1. reconstruction of clean monoclinic HfO2(001) in which 2 F were then put in place of O at 8.5 per nm², recoil ejection of HfF from the surface, kick along the outward normal to the group HfF as a whole, which has 1 Hf-O and 5 Hf-F bonds to the surface and whose Hf lies 1.57 Å below the highest atom, 1.06 nm² cell at 0 K: r²SCAN (remark: not checked against measurements) neutral HfF removal energy at frozen geometry 21.46 eV